{"compound": "Al-decorated Σ13 [-111](431) symmetrical tilt boundary in fcc copper", "system": "segregant areal density 1.02 nm^-2", "method": "r2SCAN meta-GGA", "remark": "this method missed its lab check", "minimum segregation energy over all sites, relative to the most stable bulk Cu site (negative if bound) [eV]": -0.17}